First-principles data

We ran r²SCAN on WReB (Fmmm) and found that its mass density is 17.74 g/cm^3, its ΔE vs. competing phases is 50 meV atom⁻¹ and its Fermi-level density of states is 0.55 per eV per atom.

We ran HSE06 on NaMnAsO₄ (Pnma) and found that its calculated direct band gap is 3.72 eV and its calculated Eg^SOC is 3.49 eV.

We ran r2SCAN, against HSE06's band edges on Cr_Ge in barium tetragermanate (BaGe₄O₉) (P321) and found that its donor ionisation energy (EC − ED) is 2.87 eV, its acceptor transition level relative to the valence band maximum is 3.90 eV and its deepest defect level measured from the nearest band edge is 2.33 eV.

When La₄Mg₃O₉ (Cc) is calculated with r²SCAN, the elastic shear modulus is 42 GPa and the Young's modulus E is 111 GPa.

When zirconium triselenide (ZrSe₃) (P2₁/m) is calculated with HSE06+D3, the calculated direct band gap is 1.09 eV, the calculated Eg^SOC is 0.62 eV, the mass density is 6.07 g/cm^3 and the ΔE vs. competing phases is -101 meV atom⁻¹. Experiment gives ZrSe3 (P21/m) an optical gap of 1.25 eV (ZrSe3 type).

We ran r²SCAN on Fe₃Co (P4/mmm) and found that its volume per atom is 11 Å^3/atom.

We ran r2SCAN+rVV10 on PtCr₂O₈ (P-3) and found that its exfoliation energy is 18.9 meV/Å^2.

When La8Sc7AlO24 (P-1) is calculated with HSE06, the calculated Eg^SOC is 5.90 eV, the mass density is 5.88 g/cm^3 and the ΔE vs. competing phases is 14 meV atom⁻¹.

We ran r2SCAN+U on the (001) surface of Rb2NiO2 (I4/mmm) and found that its surface energy γ is 0.2 J m⁻².

When Cs₅GeAs₃ (Pnma) is calculated with r²SCAN, the mass density is 4.43 g/cm^3, the ΔE vs. competing phases is -51 meV atom⁻¹ and the energy of cohesion is 2.33 eV per atom.

When ErAgSn(10-12) (P6₃mc) is calculated with r²SCAN (remark: on the Sn side of (10−12), O next to Er, H to Er and Sn), the DFT-r2SCAN reaction barrier for H₂O dissociation from the adsorbed molecular precursor is 0.25 eV, the E_ads(dissociated H₂O, adjacent fragments, r2SCAN) is -2.60 eV and the H₂O dissociation TS energy (r2SCAN) is -0.89 eV.

When La₉In₄(210) (I4/m) is calculated with r²SCAN, the E_vac − EF is 2.9 eV.